[PBEsol] Hf3TiP4, (11-20)-oriented film, film thickness ~7 Å: near-Fermi-level density of states (DOS, window half-width ≈ 0.2 eV) = 0.603 states/eV per atom
[HSE06] Ta2Nb4As3P3 [#5], neutral arsenic on the niobium site (As_Nb) (site 3 of 3), relative to the pure elements, supercell of 36 atoms (remark: doubtful: it includes the strain energy of another functional's geometry): formation energy E_f = 5.11 eV
[PBEsol] Cd3Hg3S2Te4 [#6], phosphorus at the tellurium position (P_Te) (site 3 of 4), on 1 of 8 sublattice sites: substitution energy = 1.05 eV
[HSE06] CsRbZn2P2 [#164], (11-20) slab, d_slab = 8.1 Å: E_vac − E_CBM = 1.70 eV
[LDA] CaAlB3O7 [Cmme], neutral B vacancy (site 1 of 2), 48-atom cell: total magnetic moment per cell = 3 Bohr magnetons, largest atomic spin magnetic moment = 0.614 Bohr magnetons
[r²SCAN] Ni5As2 [#15], neutral nickel vacancy (V_Ni) (11-fold site), 28-atom simulation cell: near-Fermi-level density of states (DOS, window half-width ≈ 0.4 eV) = 0.632 states/eV per atom
[r2SCAN+SOC] Hf12Al3Sn [P4/mmm], neutral Hf vacancy (site 4 of 5), 32-atom cell, from the pure elements (remark: doubtful: it includes the strain energy of another functional's geometry): formation energy E_f = 2.45 eV
[HSE06] CsKNa2Te2 [#99], bromine at the tellurium position (Br_Te) (site 2 of 2), on 1 of 8 sublattice sites: theoretical largest gap near EF = 2.399 eV, theoretical E_LUMO − E_HOMO = 0.000 eV